Simulation summary

* L12 Mn₃Ir: AM05 net spin moment 0.26 μB/atom